First-principles data

crystal & symmetry & case & functional & remark & result & experiment \\
\hline
beta-mercury(II) sulfide(110) surface & F-43m & 10.4 Å thick film & PW91 & - & E_vac − E_VBM 5.43 eV & HgS (phase not stated): ionisation energy 5.9 eV (photoelectric threshold) \\
InGa2Sb3(010) surface & Imm2 & 6.7 Å thick film & PBE & - & mean nearest-neighbour (NN) spacing 2.721 Å; slab thickness between the outermost nuclei 5.179 Å; minimum nearest-neighbour distance 2.688 Å & - \\
GaAl2PAs2(11-20) surface & P3m1 & 7.9 Å thick film & LDA & - & E_vac − E_CBM 4.35 eV & - \\
MoP2 & Cmc21 & (010) surface, 22.3 Å film & LDA & - & work function φ 4.99 eV & - \\
silicon(IV) oxide(110) surface & I-4 & 12.5 Å thick film & PBE & - & surface formation energy 1.58 J m⁻² & SiO2 (amorphous): mean surface energy 0.26 J/m² (siloxane (Si-O-Si) surface) \\
HfTiN & Cmmm & - & PET-OMAD-S (machine-learned potential) & without LO-TO splitting & highest optical phonon frequency at Γ 605 cm-1 & - \\
SnGe2S3 & P3m1 & neutral Ge vacancy defect (site 2 of 2), 24 atoms per supercell, pure elements as reference & PET-OMAD-S (machine-learned potential) & - & formation energy E_f 0.28 eV & - \\
rock salt magnesium monoxide(110) surface & - & 6.0 Å thick film & r2SCAN & - & E_vac − E_VBM 4.91 eV & MgO (Fm-3m): ionisation energy 6.7 eV (MIES) \\
alpha-cristobalite germanium(IV) oxide & P41212 & - & PBEsol & doubtful: it includes the strain energy of another functional's geometry & ΔHf -1.62 eV atom⁻¹ & GeO2 (phase not stated): formation enthalpy -580 kJ/mol (298 K) \\
LuLaTe6 & - & Se-on-Te substitution (next to 1 La and 4 Lu) in a sheet, +2.4% in-plane biaxial strain, 16.7% Se doping & PBEsol+SOC & doubtful & mean density of states in a window of roughly ±0.4 eV centred on EF 0.301 states/eV per atom & - \\
W2Mo & - & (001) film, about 14 Å thick, with Ru for the outermost W & PBE & - & theoretical bandgap 0.00 eV & - \\
CoNiAl2(110) surface & P4/mmm & 6.1 Å thick film & PBEsol & - & work function φ 4.71 eV & - \\